Computed values

Compound & Space group & Case & Method & Remark & Result \\
\hline
HfO2 & Pca21 & Mg on Hf's site next to Si on Hf's site, charge -1, spin 1/2, about C1 symmetry, nucleus: Hf with 7 O at 2.05 to 2.32 Å, 3.45 Å from the atom with the most spin & HSE06 & this charge is never the stable one; the electron may be partly the host's own & integrated spin magnetization in the atom's Voronoi volume -0.001 electrons; d-projected spin magnetization within the atom's PAW sphere -0.001 electrons \\
elemental silicon (Si) & - & interstitial cobalt atom paired with zinc at a substitutional site, charge 0, spin 1/2, about Cs symmetry, nucleus: Si with 4 Si at 2.36 to 2.39 Å and 1 Co at 2.84 Å, 2.84 Å from the atom with the most spin & DD-PBE0 on HSE06 geometries & the ground state is unsure; may be spin-contaminated & integrated spin magnetization in the atom's Voronoi volume 0.001 electrons \\
4H-SiC & P63mc & Mg on Si's site next to interstitial O, 4H polytype, charge +1, spin 1/2, on the quasi-cubic site of Si, about C1 symmetry, nucleus: Si with 4 C at 1.86 to 1.90 Å, 1.87 Å from the atom with the most spin & PBEsol on HSE06 geometries & - & integrated spin magnetization in the atom's Voronoi volume 0.008 electrons \\